Computed values

crystal	case	method	remark	initial-state O 1s binding-energy shift (relative to its element's mean in the defect-free film) [eV]	initial-state O 1s binding-energy shift (relative to the same atom without the defect) [eV]
InGaZnO$_4$ in a low-density amorphous state at 4.75 g/cm³	O atom (neighbours Zn at 1.90 Å (which has 4 O), In at 2.07 Å (4 O), In at 2.08 Å (5 O); 2.93 Å from the defect) at interstitial H (charge -1; as H on metal; nearest metals In at 1.8 Å, Ga at 3.0 Å, Ga at 3.0 Å, In at 3.0 Å and Zn at 3.1 Å)	r²SCAN	not checked against measurements; a learned potential made the glass; usually not the lowest form at this charge; without the cell's charged background, about 0.2 eV higher per unit of positive charge; with the core hole its sign may differ	-0.47	-0.69